Calculated properties

We ran MS2 on ordered Si0.5Ge0.5O2 [Cmmm] and found that its V/N is 8.6 Å^3/atom.

When ScGaN2 [P3m1] (-1% biaxial strain in the (0001) plane) is calculated with GGA-PBEsol, the V/N is 12.6 Å^3/atom.